Simulation summary

[HSE06+D3] iron scandium tantalum sulfide FeSc2TaS6 (P-31m): total magnetic moment per atom = 0.0 μ_B/atom
[r2SCAN] cesium strontium yttrium arsenide CsSr4YAs4 (P2_1/c): formation energy = -1.2 eV per atom
[r2SCAN] SrMg5In intermetallic (P4/nmm), spin-paired calculation: volume per atom = 26 Å^3/atom
[r²SCAN+rVV10] zinc beryllium telluride ZnBe2Te3 (P3_1): total magnetic moment per atom = 0.0 μ_B/atom
[r2SCAN] scandium zirconium manganese boride ScZrMnB6 (Pbam): total magnetic moment per atom = 0.0 μ_B/atom
[r²SCAN+rVV10] CdAl2GeAs4 (I-42m): total magnetic moment per atom = 0.0 μ_B/atom
[r2SCAN] sodium cobalt carbide NaCoC (Cmce): formation energy = 0.3 eV per atom
[r2SCAN] platinum chromium telluride Pt2Cr3Te4 (P3m1) (remark: the magnetic order is undecided): total magnetic moment per atom = 0.4 μ_B/atom
[r2SCAN] beryllium molybdenum oxide BeMoO4 (I-4): total magnetic moment per atom = 0.0 μ_B/atom
[r2SCAN] barium silver zinc oxide BaAgZnO3 (Pmm2): formation energy = -1.6 eV per atom
[r²SCAN+U] zirconium vanadium oxide ZrV2O6 (P2_1/c): total magnetic moment per atom = 0.2 μ_B/atom
[r²SCAN+rVV10] ScSiBi4 (P4/nmm): total magnetic moment per atom = 0.0 μ_B/atom
[r2SCAN] Ba2Sb2O5 (Pnma): volume per atom = 21 Å^3/atom
[r2SCAN] lanthanum yttrium hydride LaYH4 (R-3m): formation energy = -0.7 eV per atom
[r2SCAN] Fe3Cu5 intermetallic (C2/m): ρ_calc = 8.64 g/cm³, energy above the convex hull of competing phases = 46 meV/atom, atomization energy per atom = 4.14 eV per atom, density of states at the Fermi energy = 0.44 per eV per atom
[r2SCAN] silver indium sulfide AgInS2 (Pnma): bulk modulus K = 65 GPa; vs experiment: AgInS2 (chalcopyrite, I-42d): bulk modulus 54.1 GPa
[r2SCAN] nickel manganese aluminum oxide NiMnAl2O6 (R3), (0001) facet: specific surface energy = 1.8 J m⁻²
[r2SCAN] cadmium titanium nitride CdTiN2 (Pna2_1): bulk modulus K = 150 GPa
[r2SCAN] Mo3Be4B4 (I4/mmm): ρ_calc = 6.25 g/cm³, energy above the convex hull of competing phases = 37 meV/atom, atomization energy per atom = 5.49 eV per atom, density of states at the Fermi energy = 0.31 per eV per atom
[r2SCAN] protactinium nickel carbide Pa2NiC2 (I4/mmm): calculated bandgap energy = 0.0 eV
[r²SCAN+rVV10] In2TeS5 (Cm): calculated smallest direct band-gap energy Eg,dir = 0.53 eV
[r2SCAN] Sc2RhIr11Sn2B2 (Pmm2), (101) facet: specific surface energy = 2.2 J m⁻²
[r²SCAN+rVV10] HgCdPoTe (Pbam), spin-paired calculation: formation energy = -0.2 eV per atom
[HSE06] Cs2ZnGe4S10 (I-4): calculated bandgap energy = 3.8 eV